crystal	symmetry	case	functional	remark	result
Ti3GeO8	Cm	-	LDA	-	theoretical lowest direct bandgap 2.580 eV
La$_3$Al intermetallic	Pm$\bar{3}$m, No. 221	lattice parameters set to La$_3$Sn values	PBEsol	-	electronic density of states near the Fermi level (within about 0.2 eV) 1.284 states/eV per atom
Ge$_2$SbAsTe$_5$	P3m1, No. 156	-	rev-vdW-DF2	-	enthalpy of formation -0.1 eV/atom
GaCuOTe	P3m1, No. 156	external pressure of 3 GPa	SCAN	-	electronic density of states near the Fermi level (within about 0.2 eV) 0.442 states/eV per atom; Fermi-surface average of v$_F$ 4.846 10⁵ m/s
Ti2RuCu	P4mm	-	PET-OMat-S (machine-learned potential)	without LO-TO splitting	ω$_{max}$(Γ) 294 cm-1
Ti$_2$TaNbAl$_{12}$ intermetallic	Pmmm, No. 47	under uniaxial strain of -1% in the [100] direction	PBEsol	-	cell volume per atom 16 Å³/atom
L10 AuAg	P4/mmm	+1% biaxial strain in the (100) plane	PBEsol	-	cell volume per atom 17 Å³/atom
HfSi$_3$O$_8$	C2/m, No. 12	lattice parameters set to TiSi$_3$O$_8$ values	PBE0	-	theoretical energy gap 6.2 eV